Computed values

As measured, Ti2CGe (P63/mmc) has a band gap of 0 eV (a metal, no gap). We ran AM05 on MAX-phase Ti2CGe and found that its computed E_gap is 0.00 eV.
We ran GW (G0W0@PBE) on ScAuO2 (P63/mmc) and found that its computed E_gap is 2.84 eV.
In experiments on Li2O (Fm-3m), the band gap is 8.0 eV (single crystal). We ran PBE on Li2O (#225) and found that its computed E_gap is 4.97 eV.
As measured, unstrained Nb3Ag (phase not stated) has a band gap of 0 eV (a metal, no gap). When Nb3Ag (Cmmm) (on the lattice of Mo3Ag) is calculated with WC, the computed E_gap is 0.00 eV.